First-principles data

According to PBEsol, wz-Al0.75Sc0.25N with a cation-site Ga concentration of 8.33% ((0001) film, -3% epitaxial strain, one Al32Sc12Ga4N48 SQS supercell, single-domain state) (remark: the same calculation in r2SCAN+rVV10 missed its lab check) has an out-of-plane d33,f of a substrate-clamped film of 4.23 pm/V.